formula	space group	case	functional	remark	result
HfCoIn5	P4/mmm	neutral Hf-on-Co antisite, 28-atom cell	r2SCAN	-	average DOS within approximately ±0.4 eV of the Fermi level 0.501 states/eV per atom
Mg5LaY2	I4/mmm	-	optB88-vdW	-	average DOS within approximately ±0.4 eV of the Fermi level 0.738 states/eV per atom
Hf4FePt	P4/mcc	-	HISS	-	average DOS within approximately ±0.4 eV of the Fermi level 0.641 states/eV per atom
Ba2LaPd4Sn3	P-4m2	neutral Sn_i center, 30-atom supercell	HSE06	-	average DOS within approximately ±0.4 eV of the Fermi level 0.444 states/eV per atom
MgCu2O3	Pmmn	N_O center (5-fold site), doped with 8.33% nitrogen	PBEsol	-	average DOS within approximately ±0.4 eV of the Fermi level 0.336 states/eV per atom
ZrWTi3C5	R3m	neutral W-on-Zr antisite, 40-atom cell	HSE06	-	average DOS within approximately ±0.4 eV of the Fermi level 0.220 states/eV per atom
YScSe2	P4/mmm	-	PBEsol	-	average DOS within approximately ±0.4 eV of the Fermi level 0.589 states/eV per atom
Pt2Cu	P3m1	Ag substituting for Pt (site 1 of 4), 1 in 24	PBEsol	-	average DOS within approximately ±0.4 eV of the Fermi level 0.804 states/eV per atom
PtNi6AgAl8	Cmmm	-	AM05	-	average DOS within approximately ±0.4 eV of the Fermi level 0.390 states/eV per atom
Hf4NbC4	I4/m	-	TASK	-	average DOS within approximately ±0.4 eV of the Fermi level 0.362 states/eV per atom
Sr3Ta2TiO9	P-3m1	neutral O vacancy (next to 1 Ta and 1 Ti), 30-atom cell	HSEsol	-	average DOS within approximately ±0.4 eV of the Fermi level 0.264 states/eV per atom
TaW2MoS8	P1	-	LDA	-	average DOS within approximately ±0.4 eV of the Fermi level 0.264 states/eV per atom
CaYRh2	P4/mmm	neutral V_Rh center, 32-atom supercell	r2SCAN	-	average DOS within approximately ±0.4 eV of the Fermi level 0.404 states/eV per atom
Mg2RhAu	Fm-3m	neutral Rh_Au center, 32-atom supercell	PBEsol	-	average DOS within approximately ±0.4 eV of the Fermi level 0.343 states/eV per atom
Pt3ZrTeSe7	P3m1	P_Se center (site 7 of 7), site fraction 1/21	HSE06+D3(BJ)	doubtful: the average over energy may be far from the value at the Fermi level itself, and can even change the other way	average DOS within approximately ±0.4 eV of the Fermi level 0.124 states/eV per atom
RuZnSn4	I4/mcm	Mn_Ru center, site fraction 1/4	HISS	doubtful: the k-mesh, or the interpolation on it, may be too coarse	average DOS within approximately ±0.4 eV of the Fermi level 0.119 states/eV per atom
V6MnIn	Pm-3	Ti_Mn center, site fraction 1/4	r²SCAN+rVV10	-	average DOS within approximately ±0.4 eV of the Fermi level 1.032 states/eV per atom
SrScPt2In	I-4m2	Hg_In center, site fraction 1/5	PBEsol	-	average DOS within approximately ±0.4 eV of the Fermi level 0.640 states/eV per atom
CaAgAl6	P4/mmm	-	BEEF-vdW	-	average DOS within approximately ±0.4 eV of the Fermi level 0.265 states/eV per atom
Ba4Al	I4/m	-	HSE12s	-	average DOS within approximately ±0.4 eV of the Fermi level 0.950 states/eV per atom
NbPt6In	P4/mmm	neutral V_In center, 32-atom supercell	PBEsol	-	average DOS within approximately ±0.4 eV of the Fermi level 0.494 states/eV per atom
Sn2Ge3C	Cm	-	r2SCAN	-	average DOS within approximately ±0.4 eV of the Fermi level 0.136 states/eV per atom; shear modulus (VRH average) 44.82 GPa; Young's modulus (Voigt–Reuss–Hill average) 111.0 GPa; polycrystalline Poisson's ratio ν (Hill average) 0.238; longitudinal acoustic velocity (polycrystalline average) 4.726 km s⁻¹; transverse acoustic velocity vT in polycrystalline form 2.772 km s⁻¹
Cu2SiSe3	Imm2	neutral Se_Cu center, 30-atom supercell	PBEsol	-	average DOS within approximately ±0.4 eV of the Fermi level 0.283 states/eV per atom
SrRh2SiGe	I4mm	As_Ge center, site fraction 1/5	r2SCAN	-	average DOS within approximately ±0.4 eV of the Fermi level 0.339 states/eV per atom